DFT results

Task: estimate the DFT-PBEsol result for MgSiNSb (P3m1) (+2% uniaxial strain along [0001], other dimensions held).
Answer: average nearest-neighbor distance ⟨d_NN⟩ 2.045 Å, minimum distance from N to its nearest neighbors 1.714 Å and longest N bond length in the first coordination shell 1.714 Å